Computed values

Pd2CaSiAs [I4mm, tetragonal] by r2SCAN → hyperbolic window width 0.00 eV, average interband dielectric loss factor ε″ over the 800–2500 nm band 20
MgPtIn [P-62m] by r2SCAN → hyperbolic window width 0.00 eV, average interband dielectric loss factor ε″ over the 800–2500 nm band 63
In2Cd2PtRhLi2 [P-4m2, tetragonal] by r2SCAN → hyperbolic window width 0.00 eV, average interband dielectric loss factor ε″ over the 800–2500 nm band 16
Ba-Pd-Cu-Al compound Ba2PdCuAl4 [Amm2, orthorhombic] by r2SCAN → hyperbolic window width 0.00 eV, average interband dielectric loss factor ε″ over the 800–2500 nm band 29
Ca-La-Ag-Al compound Ca2LaAg2Al7 [R-3m, rhombohedral] by r2SCAN → hyperbolic window width 0.00 eV, average interband dielectric loss factor ε″ over the 800–2500 nm band 38
Sr-Ru-Zn compound Sr2RuZn6 [P-3m1, trigonal] by r2SCAN → hyperbolic window width 0.00 eV, average interband dielectric loss factor ε″ over the 800–2500 nm band 45
Mn-Au-Sn compound MnAuSn2 [P-3m1, trigonal] by r2SCAN → hyperbolic window width 0.00 eV, average interband dielectric loss factor ε″ over the 800–2500 nm band 50
La-Pt-Ga compound La4Pt2Ga5 [P2/m, monoclinic] by r2SCAN → hyperbolic window width 0.00 eV, average interband dielectric loss factor ε″ over the 800–2500 nm band 47
Sr-Mg-Cu compound SrMg2Cu2 [C2/m, monoclinic] by r2SCAN → hyperbolic window width 0.00 eV, average interband dielectric loss factor ε″ over the 800–2500 nm band 38
calcium copper silicide Ca3Cu4Si4 [Immm, orthorhombic] by r2SCAN → hyperbolic window width 0.00 eV, average interband dielectric loss factor ε″ over the 800–2500 nm band 27
Al3Cu2NiTi2Sc [Amm2, orthorhombic] by r2SCAN → hyperbolic window width 0.00 eV, average interband dielectric loss factor ε″ over the 800–2500 nm band 39
Th-Ni-Sn compound ThNi2Sn2 [P4/nmm, tetragonal] by r2SCAN → hyperbolic window width 0.00 eV, average interband dielectric loss factor ε″ over the 800–2500 nm band 26
Sr-Au-Al compound Sr3Au8Al3 [C2/m, monoclinic] by r2SCAN → hyperbolic window width 0.00 eV, average interband dielectric loss factor ε″ over the 800–2500 nm band 46
Lu-Ru-Hg compound Lu3Ru2Hg [P4/mmm, tetragonal] by r2SCAN → hyperbolic window width 0.00 eV, average interband dielectric loss factor ε″ over the 800–2500 nm band 18
Mg-Ag-Zn compound MgAg6Zn12 [R-3m, rhombohedral] by r2SCAN → hyperbolic window width 0.00 eV, average interband dielectric loss factor ε″ over the 800–2500 nm band 43
Zr-Pt-Zn compound ZrPt3Zn2 [P-3m1, trigonal] by r2SCAN → hyperbolic window width 0.00 eV, average interband dielectric loss factor ε″ over the 800–2500 nm band 42